DFT results

Task: estimate the r²SCAN result for Ba2Cu2AlF12 (P-1) (at 300 K).
Answer: cubic forces at classical thermal displacements percent of harmonic 19, four phonon percent of heat carrying phonons scattering 8 and tunnelling percent of conductivity 20

Q: What does r2SCAN+rVV10 give for rhombohedral GdNaSe2 (R-3m)?
A: The rms displacement along one axis at 298 K (Na) is 0.134 Å, the rms displacement along one axis at 298 K (Gd) is 0.089 Å and the rms displacement along one axis at 298 K (Se) is 0.092 Å.

Q: What does r²SCAN give for orthorhombic GaO8RuSr4 (Cmmm) (600 K)?
A: The frequency below which heat is carried (50%) is 70 cm-1 and the frequency below which heat is carried (90%) is 318 cm-1.

Q: What does HSE06 give for orthorhombic AlPS4 (aluminum thiophosphate) (I222)?
A: The electronic permittivity is 3.89, the refractive index is 1.97, the birefringence is 0.308, the reflectance below the gap is 0.107 and the electronic polarisability is 17.2 Å³ per formula unit.

Q: What does r²SCAN give for Mg6Si2N (Fm-3m)?
A: The resistivity at 300 K is 45.0 μΩ cm.

Task: estimate the r²SCAN result for orthorhombic HfPbS3 (Pnma).
Answer: energy above hull 0.0 meV/atom, cohesive energy 4.97 eV/atom, density 6.59 g/cm³ and formation energy with spin-orbit coupling -1.315 eV/atom
When HfPbS3 (Pnma) is measured, the density is 6.84 g/cm³ (orthorhombic, X-ray density).

Task: estimate the r²SCAN result for rhombohedral AlCaF14Mg3Na3 (R-3m).
Answer: nearest neighbours (Al–F) 1.81 Å, nearest neighbours (Mg–F) 1.96 Å, nearest neighbours (Ca–F) 2.19 Å and nearest neighbours (Na–F) 2.19 Å

Task: estimate the r²SCAN result for rhombohedral CuO24P6Sb3 (R3) (600 K).
Answer: cubic forces at classical thermal displacements percent of harmonic 18, four phonon percent of heat carrying phonons scattering 37 and tunnelling percent of conductivity 59